Computed values

When ordered CsI0.5Cl0.5 (space group P4/mmm) is calculated with LAK (remark: doubtful: it includes the strain energy of another functional's geometry), the ΔE_mix vs. Pm-3m CsCl and Pm-3m CsI is 56.67 meV/atom.
We ran DFT (PBEsol) on Cs4I3Cl (space group Im-3m) (remark: doubtful: the cell and its end members may not have kept one structure) and found that its ΔE_mix vs. Pm-3m CsCl and Pm-3m CsI is 28.94 meV/atom.